Calculated properties

We ran PBEsol on HSE06 geometries on the complex formed by a vacancy on the N sublattice and Mn replacing Ga in GaN (q = +3, S = 2, approx. Cs point group) and found that its total spin population on the Ga atoms is 0.15 electrons, its total spin population on the Mn atoms is 3.59 electrons and its total spin population on the N atoms is 0.26 electrons. When the complex formed by a F interstitial and Ca replacing Hf in monoclinic HfO2 (P21/c) (total magnetization (μB): 1 for q = -2, 0 for q = -3, metastable minimum for q = -3) is calculated with HISS (remark: one charge is never the lowest (negative U); the host also self-traps holes; such values missed their lab check), the vertical emission energy for radiative hole capture at charge state -3 is 1.22 eV and the vertical photoionization energy for hole emission from charge state -2 is 4.78 eV. When an In atom (bonded to 3 C, and to O of the surface) of intact adsorbed (3-dimethylaminopropyl)dimethylindium on amorphous InGaZnO4 with 6.9 OH per nm² (coverage 0.86 per nm²) is calculated with r2SCAN on r2SCAN+rVV10 geometries (remark: one small patch, and a learned potential made the glass; the surface is metastable, as it has a lower form; partly dissociated, with a bond stretched by over 18%; a bond of the surface opens), the ground-state QTAIM charge of In is 1.30 e, the In Bader charge (core-hole state, incl. hole charge) is 1.65 e and the Bader electron gain ΔN of the adsorbate in response to core ionization (overestimates the transferred charge) is 0.15. We ran r2SCAN on an O atom (bonded to 1 In and 3 Zn; 3.41 Å from the defect) at interstitial H (charge -1; as a hydroxyl; nearest metals Zn at 2.5 Å, Zn at 2.6 Å, Zn at 2.7 Å, Zn at 2.7 Å and Zn at 2.8 Å) in amorphous indium zinc oxide with an atomic In:Zn ratio of 1:3 (remark: not checked against measurements; a learned potential made the glass; it may ionize in a larger cell; metals trap two of the electrons, and in HSE06 such forms are almost never as stable as charge +1; includes a lasting rearrangement of the glass; without the cell's charged background, about 0.2 eV higher per unit of positive charge; with the core hole its sign may differ) and found that its O 1s binding energy shift without final-state effects, relative to the O average in the defect-free film is 0.17 eV and its O 1s binding energy shift without final-state effects, relative to the same atom in the absence of the defect is 0.10 eV. We ran r2SCAN on the Al_Ta substitution in the TiN(001)/amorphous Ta2O5/TiN(001) sandwich containing 5.2 extra O per nm² (d = 2.8 Å from the electrode's outermost plane, interface 1, 1 N + 6 O coordination, 8.6×10¹³ cm^-2) (remark: one site in one model; includes a wider rearrangement of the stack; only its sign was checked against measurements) and found that its change in n-type Schottky barrier height, ΔSBH_n (positive with rising EWF) is -0.01 eV. We ran PBEsol on r2SCAN geometries on Au replacing Zr in ZrSi2 (Cmcm) (chemical-potential range limited by precipitation of the pure elements or by vacancies forming spontaneously, without other compounds as competing phases) (remark: not checked against measurements) and found that its Au impurity formation energy in the Zr-rich limit, referenced to bulk Au is 4.05 eV and its Au impurity formation energy in the Si-rich limit, referenced to bulk Au is 1.77 eV. We ran r2SCAN on an O atom (bonded to 2 In and 1 Ga; 3.04 Å from the defect) at an O vacancy (charge 0; the missing O was bonded to 3 In and 1 Ga; nearest metals Ga at 1.5 Å, In at 2.0 Å, In at 2.4 Å, In at 2.5 Å and Ga at 3.5 Å) in amorphous indium gallium oxide with an atomic In:Ga ratio of 1:1 (remark: such values missed their lab check; a learned potential made the glass) and found that its C_Q (e²qQ/h) of ¹⁷O is 4.71 MHz and its asymmetry η_Q of the quadrupole coupling tensor is 0.04. We ran LAK on r2SCAN geometries on an O atom (bonded to 1 In and 3 Zn; 2.84 Å from the defect) at interstitial H (charge -1; as H on metal; nearest metals Zn at 1.6 Å, Zn at 1.7 Å, Zn at 3.2 Å, Zn at 3.2 Å and Zn at 3.2 Å) in amorphous In-Zn oxide (In:Zn = 1:2) (remark: such values missed their lab check; a learned potential made the glass; usually not the lowest form at this charge) and found that its C_Q (e²qQ/h) of ¹⁷O is -2.13 MHz. We ran r2SCAN on WC (P-6m2) (isostructural with WC, tensile axis [2-1-10], superposed isotropic tensile stress held at 2 GPa, remaining stresses relaxed, stress and strain with respect to the hydrostatically expanded crystal) and found that its transverse strain along [0001] at 15% tensile strain is -1.6 %, its transverse strain along [0001] at 17.5% tensile strain is -1.9 %, its transverse strain along [0001] at 20% tensile strain is -2.0 %, its transverse strain along [0001] at 22.5% tensile strain is -2.2 %, its transverse strain along [0001] at 25% tensile strain is -2.5 % and its transverse strain along [0001] at 27.5% tensile strain is -2.7 %. We ran r2SCAN+rVV10 on Ru replacing Ge in ordered GeSe0.75S0.25 (P-1) (ordered alloy, Wyckoff position 2i with 1 S and 2 Se neighbors at an average distance of 2.53 Å) (remark: the spin is unsure) and found that its number of unpaired electrons per defect of charge 0 is 0.0, its number of unpaired electrons per defect of charge -1 is 1 and its local magnetic moment on the Ru atom in charge state -1, within its PAW sphere is 0.40 Bohr magnetons. We ran PBE0-D3(BJ) on r2SCAN+rVV10 geometries on the reaction Si-O + CH3OH → Si-OCH3 + H-O of one molecule with one Si-O bond in a-SiOC (9 at.% C, H-free, Si42C10O64 supercell) (attack on Si bonded to 3 O and 1 C, cleaving one typical 1.67 Å bond to O that bridges 2 Si at 131°) (remark: barely checked against measurements; the glass is a bond-switching model; probably about 0.2 eV too low, to judge by coupled cluster on molecules) and found that its reaction barrier measured from the free molecule and the empty glass is 1.82 eV. We ran rev-vdW-DF2//r2SCAN+rVV10 on the reaction As4(g) → As4* (adsorption of a growth species) on clean InP(110) (1.47 nm² cell) (remark: not checked against measurements) and found that its E_ads (negative = bound) is -0.80 eV. We ran r2SCAN on Bi on C's site in Ta2C (P-3m1) and found that its Bader charge on Bi is -0.70 e, its atomic magnetic moment of bismuth is 0 Bohr magnetons, its trace of the relaxation volume tensor is 24.5 Å3, its shortest bismuth-tantalum distance is 2.54 angstrom and its shortest bismuth-carbon distance is 3.14 angstrom. When the TS for inward diffusion of B into FM Ni(100) (1.8 × 10¹⁴ B atoms/cm², between the preferred subsurface site in the top 2.15 Å and the preferred site 2.15–4.3 Å deep) is calculated with rev-vdW-DF2 (remark: a whole plane shifted sideways, so it may depend on the slab's size; the saddle leads to a state with a displaced host atom), the B vibrational frequency (lower of two transverse modes, frozen lattice) is 488 cm-1 and the B local vibrational mode (LVM) frequency, higher of two normal to the migration path, host frozen is 726 cm-1. We ran r2SCAN on HSE06 geometries on the complex formed by a H interstitial and Zr replacing Al in AlN (charge -1, spin 1/2, about Cs symmetry, nucleus: Al with 4 N at 1.85 to 1.91 Å, 3.06 Å from the atom with the most spin) (remark: the isotropic part lacks core polarization) and found that its a_iso(²⁷Al) is 29.5 MHz and its ²⁷Al dipolar hyperfine coupling b (A_∥ = a_iso + 2b) is 0.52 MHz. We ran LAK on r2SCAN geometries on InP (F-43m) with Hg on 3.12% of the In sites (6.1×10²⁰ cm⁻³) (periodic array of neutral dopants, at the undoped r2SCAN+rVV10 lattice, no spin-orbit coupling) (remark: the same calculation in HSE06 missed its lab check) and found that its blue shift of the absorption edge is 0.200 eV, its hole effective mass from the plasma frequency is 0.560 m_e and its unscreened free-carrier plasma energy is 1.23 eV. When the protonolysis channel of the gas-phase ZrF4 + (CH3)2NNH2 reaction leading to Zr(CH3N(CH3)NH)F3 + HF is calculated with CCSD(T)//ωB97X-D3(BJ) (remark: the same calculation in ωB97M-V missed its lab check on transition metals' reaction enthalpies), the ΔH_r(T = 298 K) is 37.6 kJ mol⁻¹. When an O atom (bonded to P, and to Ti of the surface) of intact adsorbed BuPO3H2 on hydroxylated anatase TiO2(001) slab with 4.7 terminally bound OH per nm² of surface (0.78 nm⁻² coverage) is calculated with HSE06 ΔSCF on r2SCAN+rVV10 geometries (remark: not checked against measurements; the real surface's full reconstruction is left out), the core-level O 1s binding-energy shift (relative to O bonded to P in gaseous BuPO3H2) is 0.36 eV. When Mn on Hf's site in HfZrO4 (Pc) (polar orthorhombic phase, Hf and Zr in alternate (001) planes, charge -1, spin 2, about C1 symmetry, nucleus: O with 2 Zr at 1.97 to 2.09 Å and 1 Mn at 2.12 Å, 2.12 Å from the atom with the most spin) is calculated with HSE06, the ¹⁷O principal hyperfine coupling constant (smallest in magnitude) is -10.5 MHz, the ¹⁷O A-tensor eigenvalue of intermediate magnitude is -10.9 MHz, the principal component of A(¹⁷O) with the largest absolute value is -18.5 MHz and the core-polarisation term of the isotropic ¹⁷O HFCC is 2.13 MHz. When the reaction Al-O + H2 → Al-H + H-O of one molecule with one Al-O bond in HfAl2O5 in the amorphous state (for cleavage of one 1.8 Å bond selected for a low transition-state energy, where the attacked Al has 4 O neighbors and the departing O has 3 Al neighbors, with angles of 120° and 131° to the bond at that O) is calculated with r2SCAN+rVV10 (remark: a learned potential made the glass; other bonds change too; rough, as the saddle's unstable mode wasn't resolved; includes a lasting rearrangement of the glass), the ΔE_ZPE at the TS (vs. free gas + empty glass) is 0.15 eV. When substitutional tin at the Σ7 (321)[-111] symmetric tilt grain boundary of fcc Au (one tin atom for every 0.32 nm² of grain boundary, elongated normal to it at 0 K with transverse dimensions constrained, 44-site bicrystal of least width 5.1 Å, boundaries separated by 12 Å, strain based on the clean bicrystal's length, positive values tensile) is calculated with r2SCAN, the axial stress at an applied strain of 0% is -1.5 GPa, the axial stress at an applied strain of 3% is 3.1 GPa, the axial stress at an applied strain of 6% is 6.2 GPa, the axial stress at an applied strain of 9% is 7.7 GPa, the axial stress at an applied strain of 9.75% is 8.0 GPa and the axial stress at an applied strain of 10.5% is 7.3 GPa. When boron trapped by the tantalum vacancy in TaN (P-62m) (minimum-energy Ta site, B bound to 2 N, vacancy formation energy included, B source α-rhombohedral B, removed Ta relative to the element) is calculated with RPBE on rescaled r2SCAN geometries (remark: not checked against measurements), the energy of solution ΔE_sol (ZPE not included) is 3.71 eV. We ran rev-vdW-DF2 on atomic N adsorbed on Si-terminated NbSi2(10-12) precovered with 5.9 N per nm² (1.53 nm² cell) (remark: the surface itself rearranges; the layer rearranges into a lower form than its reference) and found that its nearest surface Si distance from adsorbate N is 1.70 angstrom and its nearest surface Nb distance from adsorbate N is 2.24 angstrom. We ran PBEsol + Landauer transport on Ag at the Σ5 (310)[001] symmetric tilt grain boundary in bcc Mo (substitutional at Mo site, 3.19 solute atoms/nm²) (remark: the same calculation in r2SCAN missed its lab check on pure metals' clean boundaries; may not be converged) and found that its solute-induced increase in specific grain boundary resistance is 0.406 fΩ m², its RA product is 1.04 fΩ m², its mean probability of electron backscattering at the interface is 56.9 % and its Landauer conductance per unit area is 0.5453 ×10¹⁵ S/m².